Crystal; Symmetry; System; Theory; Theoretical energy band gap [eV]
ZrWTe8; P422; -2% biaxial strain in the (110) plane; PBEsol; 0.00
SrGa2TiO6; R32; on the lattice of SrAl2TiO6; PBEsol; 2.11
K2AgBi; Cmcm; -1.5% uniaxial strain along [100]; GLLB-SC; 2.01
chromium sulfide (Cr3S4); -; atomically thin sheet, cell parameters taken from Cr3Se4; RPBE; 0.00
ZrPtS2Se2; P3m1; -; HSE06; 0.52
Bi4PO4I; C2/m; -0.75% biaxial strain in the (001) plane; PBEsol; 0.20
HfSiC2; P3m1; -; HSEsol; 1.78
Li2SiO3; Cmc21; -2.4% biaxial strain in the (001) plane; PBE0@PBE; 8.16